Computed values

Formula & Symmetry & Case & Functional & Remark & Result \\
\hline
BaCu$_{2}$B$_{2}$ & I4/mmm, #139 & - & MACE-MPA-0 (machine-learned potential) & without LO-TO splitting & highest Γ-point phonon frequency 371 cm^-1 \\
Pt$_{5}$Au & P4/mmm, #123 & P = 10 GPa & DFT (r2SCAN) & - & unit-cell parameter a 2.777 Å; length of lattice vector c 11.73 Å; mass density 21.52 g/cm^3; average nearest-neighbour interatomic distance 2.748 Å; minimum first-shell coordination distance d$_{min}$ of Pt 2.739 Å; maximum first-shell bond length around platinum 2.827 Å \\
Ag$_{2}$AlGaS$_{3}$Te & P1, #1 & - & MACE-MPA-0 (machine-learned potential) & - & G$_{VRH}$ 16.15 GPa; E$_{Hill}$ 43.48 GPa; highest Γ-point phonon frequency of the simulation cell 389.3 cm^-1; mixing enthalpy with respect to C2 Ag$_{2}$Al$_{2}$S$_{3}$Te and C2 Ag$_{2}$Ga$_{2}$S$_{3}$Te -1.124 meV/atom; ν$_{VRH}$ 0.346; longitudinal acoustic velocity (polycrystalline average) 3.864 km/s \\
Na3BiS4 & I-42m & on the lattice of Ag3BiS4 & DFT (PBEsol) & - & softest optical mode frequency at q = 0 (negative if unstable) -69.12 cm^-1 \\
Cd$_{2}$Zn$_{3}$S$_{3}$Se$_{2}$ & R3m, #160 & - & DFT (r2SCAN) & - & unit-cell parameter a 4.003 Å; length of lattice vector c 49.85 Å; mass density 4.861 g/cm^3; average nearest-neighbour interatomic distance 2.410 Å \\
Cs$_{5}$RbAu$_{4}$I$_{2}$ & C2/m, #12 & - & MACE-MPA-0 (machine-learned potential) & - & ΔH$_{f}$ -0.77 eV atom⁻¹ \\
WSnS$_{2}$Se$_{2}$ & P$\bar{3}$m1, #164 & - & DFT (LDA) & - & ΔH$_{f}$ -0.37 eV atom⁻¹ \\
lead telluride (PbTe) & P6$_{3}$/mmc, #194 & under uniaxial strain of -0.8% in the [11$\bar{2}$0] direction & DFT (r2SCAN) & - & energy difference ΔE with respect to the unstrained lattice 0.275 meV/atom; longitudinal stress in uniaxial tension (+) or compression (−) -0.310 GPa \\
Y$_{2}$NO & R$\bar{3}$m, #166 & - & DFT (PBEsol) & without LO-TO splitting & highest Γ-point phonon frequency 464 cm^-1 \\
Sr$_{3}$Ca$_{5}$N$_{4}$F$_{4}$ & Cm, #8 & - & PET-MAD-S 1.6 (machine-learned potential) & - & polycrystalline transverse sound velocity 3.384 km/s; elastic Debye temperature θ$_{D}$ 435.2 K \\
K$_{2}$YBiSe$_{4}$ & P2/m, #10 & - & r2SCAN+D3(BJ)-ATM & doubtful & harmonic average of the effective mass of holes over crystal directions 0.937 mₑ \\
InAl4N3As2 & R3m & - & DFT (PBEsol) & - & volume 15.7 Å3/atom \\